At the SevenNet-l3i5 (machine-learned potential) level, CuFeSr2O4 (C2/m, No. 12) (at 4.5 GPa) (remark: doubtful: it relaxed to a cell whose proportions differ from the given one's by over 8%) shows a mean atomic volume of 14 Å³ per atom.
According to r2SCAN-L, Au5Si3 (P4/mmm, No. 123) has a calculated band gap Eg of 0.0 eV.
At the HSE06 level, Bi3La6PS2 (C2/m, No. 12) shows a calculated band gap Eg of 0.0 eV.
At the HSE06 level, Zn2Cd4S3Te3 (Cm, No. 8) (+1% biaxial strain in the (001) plane, other dimensions held) shows a mean distance to the closest neighbouring atom of 2.558 angstrom, a minimum first-shell distance around S of 2.445 angstrom and a d_max from S to its first coordination shell of 2.613 angstrom.
At the r2SCAN level, NiFe4 (I4/m, No. 87) (remark: doubtful: the average over energy may be far from the value at the Fermi level itself, and can even change the other way) shows a N(E) within ~0.2 eV of EF of 0.604 states/eV per atom.
According to GFN1-xTB (tight binding), ZrTi4Se10 (P-3m1) (at 4 GPa) (remark: doubtful: it relaxed to a cell whose proportions differ from the given one's by over 8%) has a mean atomic volume of 19 Å³ per atom.
At the r2SCAN level, Sc8Pt4Cu2ZnCd (P2/m) (-2.4% biaxial strain in the (001) plane, other dimensions held) (remark: doubtful) shows an E_strain of 18.65 meV/atom.
According to MEAM (force field), Fe3Mn13 (Amm2, No. 38) (+2.4% biaxial strain in the (100) plane, other dimensions held) has an E_strain of 12.31 meV/atom and a direction-averaged in-plane stress σip (positive for tension) of 6.260 GPa.